* HfZrCu2Ga2 [P-6m2], P-6m2 order with 75% unlike pairs: rev-vdW-DF2 (remark: doubtful: it includes the strain energy of another functional's geometry) E_rel (reference: P-6m2 ordering, 50% unlike pairs) -11.86 meV/atom